Q: What does r²SCAN give for PbBaZr2O6 (P4/mmm) (+1% uniaxial strain along [100])?
A: The volume per atom is 14.7 A^3/atom.

Q: What does PET-OMAD-S (machine-learned potential) give for Y3In2Al2GaN8 (Cm)?
A: The volume per atom is 11.9 A^3/atom.